Compound  Symmetry  System  Method  Result
α-quartz SiO2  -  boron atom occupying a silicon lattice site next to a carbon atom occupying a silicon lattice site, C1-symmetric defect with net charge 0  r2SCAN  shortest C–O bond length at the defect 1.199 Å; mean B–O distance (defect B to 3 O neighbours) 1.368 Å; total spin magnetic moment 1 μ_B
monoclinic HfO2  P21/c  C on O's site next to Ta on Hf's site, charge +2, at a 3-fold site of O, C1 symmetry  PBEsol at r2SCAN's lattice  carbon–oxygen bond distance in the defect center 1.430 Å